Calculated properties

Task: estimate the r²SCAN+rVV10 result for SrAs (P-62m).
Answer: highest mode slope 6.2 cm-1/GPa, highest mode Gruneisen parameter 1.15, least Gruneisen parameter of modes from 50 cm-1 0.2 and bulk modulus 45 GPa

Q: What does r2SCAN give for La2Ru5Ga9 (I4/mmm)?
A: The electron phonon coupling lambda is 0.22, the three lowest branches share of lambda is 12 %, the superconducting temperature is 0.00 K, the superconducting temperature anisotropic is 0.00 K, the Sommerfeld coefficient with phonon enhancement is 12 mJ/(K² mol of formula units) and the states of both spins at Fermi level is 0.26 per eV per atom.